DFT results

PBEsol predicts that WS₂ [Fd3̄m, No. 227] has a mass per unit volume of 8.177 g cm⁻³, a mean nearest-neighbour distance of 2.413 Å, a lattice constant a of 9.305 Å and an average distance from the W site to its 6 nearest neighbors of 2.413 Å. Experimentally, WS2 (tungstenite, P63/mmc) has a density of 7.7325 g/cm³ (X-ray).

PBEsol gives Fe₄N [Pm3̄m, No. 221] (spins ferromagnetic) a heat of formation of -0.10 eV atom⁻¹. In the lab, Fe4N (Pm-3m) shows a formation enthalpy of -2.55 kcal/mol, or -0.0221 eV/atom (298 K).